## trigonal WTiS3Se (P3m1, #156), +1.5% biaxial (0001) strain at constant perpendicular cell length
LDA results
remark: doubtful
mean density of states in a window of roughly ±0.2 eV centred on E_F: 0.291 states/eV per atom

## monoclinic Ir3PtGeSi3 (Pm, #6), uniaxial strain ε = +2.4% along [010]
PBEsol results
mean density of states in a window of roughly ±0.2 eV centred on E_F: 0.318 states/eV per atom
strain energy: 3.722 meV atom⁻¹
uniaxial stress (+ tensile, − compressive): 3.138 GPa

## rhombohedral AuPd (R-3m, #166)
PBE results
mean density of states in a window of roughly ±0.2 eV centred on E_F: 0.654 states/eV per atom
mean carrier speed at the Fermi energy: 5.039 10⁵ m/s

## rock-salt TaC (Fm-3m)
PBE results
mean density of states in a window of roughly ±0.2 eV centred on E_F: 0.309 states/eV per atom
mean carrier speed at the Fermi energy: 9.855 10⁵ m/s

## orthorhombic ZrSiCSn (Pmm2, #25)
r2SCAN+rVV10 results
mean density of states in a window of roughly ±0.2 eV centred on E_F: 0.638 states/eV per atom

## monoclinic PtCoFe2B2 (Cm, #8)
PBEsol results
mean density of states in a window of roughly ±0.2 eV centred on E_F: 0.868 states/eV per atom
spin polarization ratio near the Fermi energy: -45.52 %
largest single-site spin moment (m_max): 2.168 μB

## hexagonal NbSiC2 (P63mc, #186), with the lattice vectors of TiSiC2
rVV10 results
mean density of states in a window of roughly ±0.2 eV centred on E_F: 0.374 states/eV per atom

## rhombohedral CSi7 (R3, #146)
r2SCAN results
mean density of states in a window of roughly ±0.2 eV centred on E_F: 0.112 states/eV per atom

## Ta4GeC3 (P-43m)
r2SCAN results
mean density of states in a window of roughly ±0.2 eV centred on E_F: 0.337 states/eV per atom

## rhombohedral Sc (R-3m, #166), (0001) biaxial strain, ε = -1%
r2SCAN results
mean density of states in a window of roughly ±0.2 eV centred on E_F: 1.794 states/eV per atom
mean carrier speed at the Fermi energy: 2.156 10⁵ m/s

## monoclinic PtNbS4 (P2/m, #10), with the lattice vectors of VPtS4
LDA results
mean density of states in a window of roughly ±0.2 eV centred on E_F: 0.631 states/eV per atom

## tetragonal AlW (P4/mmm, #123), with the lattice vectors of TiAl
PBEsol+SOC results
mean density of states in a window of roughly ±0.2 eV centred on E_F: 0.813 states/eV per atom
mean carrier speed at the Fermi energy: 5.506 10⁵ m/s

## Ag (Fm-3m)
optB88-vdW results
mean density of states in a window of roughly ±0.2 eV centred on E_F: 0.275 states/eV per atom
mean carrier speed at the Fermi energy: 14.07 10⁵ m/s

## orthorhombic AlYGe (Cmcm, #63)
TPSS results
mean density of states in a window of roughly ±0.2 eV centred on E_F: 0.258 states/eV per atom

## trigonal YLa (P3m1, #156), applied [1-100]–[11-20] shear of +2.25%
MS2 results
mean density of states in a window of roughly ±0.2 eV centred on E_F: 1.540 states/eV per atom

## MoVS4, sheet, +2% uniaxial strain in its plane, at right angles to a shortest lattice vector
WC results
mean density of states in a window of roughly ±0.2 eV centred on E_F: 0.517 states/eV per atom

## orthorhombic CoLaO2S (Pmm2, #25)
LDA+U results
mean density of states in a window of roughly ±0.2 eV centred on E_F: 0.244 states/eV per atom
spin polarization ratio near the Fermi energy: 46.39 %
largest single-site spin moment (m_max): 1.917 μB

## rutile-type IrO2
MS2 results
mean density of states in a window of roughly ±0.2 eV centred on E_F: 0.494 states/eV per atom

## orthorhombic TiZrSi2 (Pmn21, #31), (001) biaxial strain, ε = -2.4%
PBE results
mean density of states in a window of roughly ±0.2 eV centred on E_F: 0.315 states/eV per atom
strain energy: 19.84 meV atom⁻¹
average in-plane stress (tensile positive): -8.223 GPa

## tetragonal TeMoO6 (P4/mmm, #123)
PBEsol+U results
remark: doubtful
mean density of states in a window of roughly ±0.2 eV centred on E_F: 0.105 states/eV per atom

## orthorhombic Mo2W2ZrHf (Imm2, #44), under 3 GPa pressure
r2SCAN results
mean density of states in a window of roughly ±0.2 eV centred on E_F: 0.444 states/eV per atom

## B2 AlCo (Pm-3m, #221), under 12 GPa pressure
PW91 results
mean density of states in a window of roughly ±0.2 eV centred on E_F: 0.377 states/eV per atom
mean carrier speed at the Fermi energy: 3.022 10⁵ m/s

## trigonal Mo2RuSi6 (P-3m1, #164), under 1.5 GPa pressure
WC results
mean density of states in a window of roughly ±0.2 eV centred on E_F: 0.543 states/eV per atom

## monoclinic Ni4CoFe5 (P2/m, #10)
PBE results
mean density of states in a window of roughly ±0.2 eV centred on E_F: 0.726 states/eV per atom
spin polarization ratio near the Fermi energy: -45.99 %
largest single-site spin moment (m_max): 2.631 μB